Q: What does r2SCAN meta-GGA give for an In atom (with a share of the trapped electrons; neighbours O at 2.11, 2.13, 2.15, 2.56 and 2.64 Å; nearest metal Ga at 2.71 Å; 1.66 Å from the defect) at an O vacancy (charge 0; the missing O was bonded to 1 In and 2 Ga; nearest metals Ga at 1.6 Å, In at 1.7 Å, Ga at 1.9 Å, Ga at 3.0 Å and Ga at 3.4 Å) in indium gallium oxide (amorphous, 1 In per 2 Ga) (remark: not checked against measurements; a learned potential made the glass; with the core hole its sign may differ)?
A: The In 1s binding energy shift in the initial-state approximation, relative to the In mean in the pristine film is 0.52 eV and the In 1s binding energy shift in the initial-state approximation, relative to the same atom without the defect is 0.23 eV.